DFT results

DD-PBE0 on HSE06 geometries predicts that the (Al_Si + Al_Si) complex in 4H-carborundum (space group #186) (4H polytype, charge 0, spin 1, on the quasi-cubic site of Si and the quasi-cubic site of Si, about Cs symmetry, nucleus: Si with 4 C at 1.84 to 1.89 Å, 1.84 Å from the atom with the most spin) (remark: the ground state is unsure; probably depends on the cell's size) has a local spin population from Voronoi analysis of 0.007 electrons.